Computed values

Q: What does LDA give for a RhPdZnGa(110) slab (P4mm) (10.7 Å thick layer)?
A: The electron work function is 5.14 eV.

Q: What does PBEsol give for a slab cut parallel to the (100) plane of CeCoGe₃ (thickness: approx. 11 Å)?
A: The electron work function is 4.07 eV.

Task: estimate the HSE06 result for a La₂AlSi(010) slab (Amm2) (6.7 Å thick layer).
Answer: electron work function 3.19 eV

Q: What does optB88-vdW give for the (001) surface of Pt3Ag2 (I4/mmm) (10.1 Å film)?
A: The electron work function is 4.69 eV.

Task: estimate the HSE06 result for a WAlO₄(010) slab (P2₁/c) (6.8 Å thick layer).
Answer: electron work function 4.62 eV

Q: What does TASK give for a TaNiAl₂(110) slab (P4/mmm) (8.0 Å thick layer)?
A: The electron work function is 4.14 eV.

Q: What does PBEsol give for a Cs₂HgF₆(110) slab (Fm3̄m) (6.4 Å thick layer)?
A: The electron work function is 7.14 eV.

Task: estimate the r2SCAN+SOC result for a SrPtGa₃(100) slab (Cmcm) (9.4 Å thick layer).
Answer: electron work function 3.87 eV

Task: estimate the LDA result for a Br-on-Se substitution (next to 3 Ta) in a sheet of VTaCSe₂ (doped with 12.5% bromine) (remark: doubtful).
Answer: electron work function 4.69 eV

Q: What does SCAN+rVV10 give for the neutral Se vacancy (next to 2 Ti and 1 Zr) in a sheet of ordered Zr₀.₂₅Ti₀.₇₅Se₂ (simulation box of 36 atoms)?
A: The electron work function is 5.17 eV.

Q: What does LDA give for a tetragonal germanium phosphide(110) slab (I4mm) (12.5 Å thick layer) (remark: doubtful)?
A: The electron work function is 4.69 eV.

Q: What does r2SCAN give for a Fe₃Si₄(010) slab (C2/m) (9.0 Å thick layer)?
A: The electron work function is 4.62 eV.

Q: What does vdW-DF-cx give for the (001) surface of AgS2 (Pa-3) (6.1 Å film)?
A: The electron work function is 5.22 eV.

Q: What does r2SCAN+SOC give for a SrPt₂CuSi₂(101̄0) slab (P3̄m1) (7.2 Å thick layer)?
A: The electron work function is 4.29 eV.

Q: What does r2SCAN give for a LaZnRhGe₂(100) slab (I4̄m2) (4.2 Å thick layer)?
A: The electron work function is 3.64 eV.

Task: estimate the HSE06 result for a Nb₄VIr₅(101) slab (P4/mmm) (11.2 Å thick layer).
Answer: electron work function 4.13 eV